First-principles data

According to rev-vdW-DF2, the reaction Ir(CH3C(O)CC(CH3)O)(acac)2* → Ir(acac)2* + CH3C(O)CC(CH3)O* on Ir(211) (acac: acetylacetonate) (remark: the barrier may be too low, as DFT didn't follow the whole path) has a length of the breaking Ir-O bond in the transition state of 3.10 Å, an abs(ν$_{imag}$) at the TS, rigid slab of 50 cm-1, a net Bader charge on the adsorbate in the activated complex of -1.10 e and a ZPE correction to the forward barrier of -0.09 eV.